[r²SCAN] amorphous InGaZnO4 generated with a cooling rate of 3 K/ps, Zn atom (bonded to 4 O; 3.40 Å from the defect) at an O vacancy holding one H (charge +1; as H on metal; the missing O was bonded to 2 In and 1 Zn; nearest metals Zn at 2.1 Å, In at 2.1 Å, In at 2.1 Å, Ga at 3.0 Å and Zn at 3.5 Å) (remark: not checked against measurements; a learned potential made the glass; without the cell's charged background, about 0.2 eV higher per unit of positive charge; with the core hole its sign may differ): initial-state Zn 1s core-level shift (CLS) from the mean Zn binding energy in the defect-free film = 0.46 eV, initial-state ΔBE(Zn 1s) vs. the same atom without the defect = 0.10 eV